Calculated properties

formula	space group	case	method	result
Fr1 Li1 Mg1 Te2	I-4m2	-	HSE06 hybrid DFT	lattice constant a 4.667 Å; lattice constant c 15.99 Å; density 4.859 g/cm³; mean distance to the nearest neighbour 3.073 Å; shortest distance between two atoms 2.818 Å
α-Bi2Se3	-	substitutional cobalt on the bismuth site, 1 in 14	r²SCAN+rVV10	lattice constant a 4.101 Å; lattice constant c 29.20 Å; mean distance from the doped site to its 6 nearest neighbours 2.489 Å; change in volume per atom -2.689 %
Ba2 N3 P1	Cmcm	-	r2SCAN meta-GGA	lattice constant a 12.14 Å; lattice constant b 6.185 Å; lattice constant c 5.498 Å; density 5.594 g/cm³; mean distance to the nearest neighbour 2.008 Å; shortest distance between two atoms 1.619 Å
As2 Cu4 Y1	P42/mnm	-	r2SCAN meta-GGA	lattice constant a 7.391 Å; lattice constant c 3.922 Å; density 7.642 g/cm³; mean distance to the nearest neighbour 2.491 Å; shortest distance between two atoms 2.413 Å